Calculated properties

With DFT-r2SCAN, we obtain for HfTiNb2Si8 (P2) a volume of 15 Å³ per atom.